Formula & Symmetry & Case & Theory & Remark & Result \\
\hline
C2CuN2S2 & P21/c & - & rVV10 & - & min. optical phonon freq. at Γ (imag. as negative) 34.15 cm⁻¹ \\
Sr2ZnO2I2 & C2/m & - & DFT-PBEsol & - & min. optical phonon freq. at Γ (imag. as negative) 53.22 cm⁻¹; ε$_∞$ (isotropic average) 4.491; orientation-averaged phonon thermal conductivity at 300 K 1.675 W/mK; average lattice thermal conductivity of the isotopically pure crystal at 300 K 1.681 W/mK; directionally averaged long-wavelength refractive index 2.119 \\
K5AuO2Te & P4/mmm & - & HSE03+SOC & - & min. optical phonon freq. at Γ (imag. as negative) 60.21 cm⁻¹ \\
H$_2$SeCl & P1 & at a pressure of 4 GPa & HSE06+D3(BJ) & - & min. optical phonon freq. at Γ (imag. as negative) 40.05 cm⁻¹ \\
NbTaMo$_4$ & Cmmm & - & DFT-HSE06 & - & min. optical phonon freq. at Γ (imag. as negative) 166.7 cm⁻¹ \\
ZnCd$_2$STe$_2$ & C222 & - & PET-OMat-S (machine-learned potential) & - & min. optical phonon freq. at Γ (imag. as negative) 29.42 cm⁻¹ \\
WTi$_3$C$_4$ & P$\bar{6}$m2 & - & DFT-PBEsol & - & min. optical phonon freq. at Γ (imag. as negative) -56.36 cm⁻¹ \\
KBaSF & P4/nmm & - & r²SCAN+D4 & - & min. optical phonon freq. at Γ (imag. as negative) 49.25 cm⁻¹; ε$_∞$ (isotropic average) 3.404; directionally averaged long-wavelength refractive index 1.845; birefringence (n$_e$ − n$_o$) -0.063 \\
Nb$_2$C & P$\bar{3}$m1 & +2.4% biaxial strain parallel to (10$\bar{1}$0) & SevenNet-0 (machine-learned potential) & - & min. optical phonon freq. at Γ (imag. as negative) 164.8 cm⁻¹ \\
In$_2$Sc$_2$AlN$_5$ & R3m & at the lattice parameters of Y$_2$Sc$_2$AlN$_5$ & DFT-PBEsol & - & min. optical phonon freq. at Γ (imag. as negative) 80.05 cm⁻¹ \\
CsSnH2Br & Cm & - & PBEsol+D3 & - & min. optical phonon freq. at Γ (imag. as negative) 49.01 cm⁻¹ \\
Rh$_3$In & Pm$\bar{3}$m & - & DFT-HSE06 & - & min. optical phonon freq. at Γ (imag. as negative) 136.2 cm⁻¹ \\
AgCu$_2$Ga & P4/mmm & at the lattice parameters of RhCu$_2$Ga & DFT (LDA) & doubtful: differences from other cells or methods may come from unequal k-meshes, smearings or other settings & min. optical phonon freq. at Γ (imag. as negative) 114.6 cm⁻¹ \\
CN & Pnnm & -0.5% uniaxial strain parallel to [010] & DFT-HSE06 & - & min. optical phonon freq. at Γ (imag. as negative) 296.4 cm⁻¹ \\
IrNi$_2$GaB & P4/mmm & - & DFT-PBEsol & - & min. optical phonon freq. at Γ (imag. as negative) 51.31 cm⁻¹ \\
CaPdH2 & R-3m & - & BEEF-vdW & - & min. optical phonon freq. at Γ (imag. as negative) 114.3 cm⁻¹ \\